| compound | symmetry | system | theory | remark | result | experiment |
|---|---|---|---|---|---|---|
| zuktamrurite (iron diphosphide) | - | (001)-plane biaxial strain: +1.5% | PBEsol | - | mean electron effective mass 1.04 m_e | - |
| Mo2STe3 | P3m1 | 18% unlike-species pairs, P3m1 ordering | PET-OMAD-S (machine-learned potential) | doubtful: it includes the strain energy of another functional's geometry | energy relative to the P3m1 order with 22% unlike pairs -0.873 meV/atom | - |
| W2SSe3 | - | isolated sheet | HSE06@PBE | doubtful | ionization energy 5.54 eV | - |
| WHfTe4 | - | sheet | r2SCAN | - | work function 4.64 eV | - |
| SnSi2Ge3 | Cc | - | PBEsol | - | formation energy 0.04 eV/atom | - |
| WRu2Al | Fm-3m | - | PBEsol | - | volume 14.0 Å³/atom | - |
| GaBPSb | R3m | - | PBE+D2 | - | calculated band gap 0.00 eV | - |
| galena (lead(II) sulfide) | Fm-3m | - | r2SCAN | - | density 7.456 g/cm³; mean distance to the nearest neighbour 2.987 Å; lattice constant a 5.974 Å; mean distance from the Pb site to its 6 nearest neighbours 2.987 Å | density 7.5 g/cm³ (300 K), a = 5.936 Å (galena) |